Simulation summary

At the a calculation of effective masses (r2SCAN on HSE06's structure, without spin-orbit coupling) level, MgThS3 [Cmcm] shows a hole effective mass in the lightest direction of 0.25 mₑ, a maximum eigenvalue of the hole effective-mass tensor of 1.33 mₑ, a separation ΔE between the top valence band and the next lower band at the hole band edge of 0.64 eV, a smallest splitting between the lowest and next conduction bands near the conduction band minimum of 0.46 eV and a minimum VB1–VB2 splitting over states near the VBM of 0.56 eV.
At the a calculation of effective masses (r2SCAN on HSE06+D3's structure, without spin-orbit coupling) level, CdCu4SeI4 [#119] shows a hole effective mass in the lightest direction of 0.63 mₑ, a maximum eigenvalue of the hole effective-mass tensor of 39.39 mₑ, a separation ΔE between the top valence band and the next lower band at the hole band edge of 0.00 eV, a smallest splitting between the lowest and next conduction bands near the conduction band minimum of 0.96 eV and a minimum VB1–VB2 splitting over states near the VBM of 0.00 eV.